Simulation summary

- Cl2 Se1 Zn2 [I-4m2, #119]: HSE06 hybrid DFT calculated least direct gap 3.13 eV
- Fe1 S1 Se1 [P2<sub>1</sub>3, #198]: HSE06 hybrid DFT calculated least direct gap 1.84 eV